At the r²SCAN level, ScNiCuAl intermetallic (F-43m) shows a calculated density of 5.722 g/cc, an avg. NN distance rNN of 2.635 Å, a lattice parameter a of 6.086 Å and a Sc-site bond length averaged over the 8 nearest neighbours of 2.635 Å. At the r²SCAN50 level, In2Al5P3As4 (R3m) shows a theoretical band-gap energy of 3.5 eV. At the r²SCAN+D3(BJ) level, Pt2Se3Te (P3m1) (at 2 GPa) shows a lattice parameter a of 3.815 Å, a lattice parameter c of 9.873 Å, a calculated density of 10.07 g/cc, an avg. NN distance rNN of 2.551 Å, a minimum first-shell coordination distance d_min of Se of 2.526 Å and a largest Se–ligand distance in the first coordination shell of 2.553 Å. At the DD-RSH-CAM level, Hf3GeO8 (P-43m) shows a theoretical Eg^dir of 7.171 eV. According to PBEsol, orthorhombic molybdenum nickel boride has an e-ph coupling constant of 0.233 and an average distance an electron travels between collisions at 300 K of 7.938 nm. At the MACE-MPA-0 (machine-learned potential) level, Sn3Ge8Pb (P3m1) (-1.5% (11-20) biaxial strain) (remark: without LO-TO splitting) shows a maximum zone-center phonon frequency (no LO-TO splitting) of 236 cm-1. According to PBEsol, LaNiZn intermetallic (P4/nmm) has a calculated density of 7.492 g/cc, an avg. NN distance rNN of 2.660 Å, a lattice parameter a of 3.889 Å, a lattice parameter c of 7.707 Å and a Zn-site bond length averaged over the 4 nearest neighbours of 2.550 Å. According to LDA, In3BN4 (P-43m) (at 9 GPa) has an electronic density of states near the Fermi level (within about 0.2 eV) of 0.024 states/eV per atom. At the GW (G0W0@PBE) level, the cesium lithium selenide CsLiSe (P4/nmm) shows a theoretical Eg^dir of 3.885 eV. At the LDA (VWN) level, CaTlSCl (R3m) shows a theoretical Eg^dir of 2.795 eV. At the r²SCAN level, barium platinate (P63mc) shows a highest Γ-point phonon frequency of the simulation cell of 623.6 cm-1. According to r²SCAN, the lead cadmium sulfide Pb2CdS3 (Cmcm) has an average volume per atom of 25 Å3/atom.